[PET-OMat-S (machine-learned potential)] Pt3TeSSe4 (space group Cm), neutral V(Pt) defect (next to 1 S, 3 Se and 2 Te), 27-atom cell, from the pure elements (remark: doubtful: it includes the strain energy of another functional's geometry): E_f = 1.8 eV
[MACE-MPA-0 (machine-learned potential)] ordered Hg0.2Zn0.8Te (space group Cm), neutral Hg(Te) defect (site 1 of 5), 30-atom cell, from the pure elements: E_f = 2.3 eV
[vdW-DF] SnGeSiN4 (space group Cm), neutral Ge(Sn) defect, 28-atom cell, from the pure elements (remark: doubtful: it includes the strain energy of another functional's geometry): E_f = -1.4 eV
[PBE+D3(BJ)] TiSn2SSe5 (space group P3m1), neutral V(S) defect, 36-atom cell, from the pure elements: E_f = 1.6 eV
[PET-MAD-S 1.6 (machine-learned potential)] ZrTi3Te4P2, neutral V(Ti) defect (site 2 of 3) in a sheet, 20-atom cell, from the pure elements: E_f = 3.5 eV
[r²SCAN] AlB2-type yttrium diboride (space group P6/mmm), neutral B(i) defect, under -1% of biaxial strain in the (0001) plane, 36-atom cell, Y-rich (remark: doubtful: it includes the strain energy of another functional's geometry): E_f = 3.3 eV
[RPBE] chalcopyrite AgGaS2 (space group I-42d), neutral Ag-on-Ga antisite, 32-atom cell, from the pure elements (remark: doubtful: it includes the strain energy of another functional's geometry): E_f = 3.1 eV
[r²SCAN] β-calcium digermanide, neutral V(Ca) defect, 24-atom cell, Ca-rich (remark: doubtful): E_f = 2.7 eV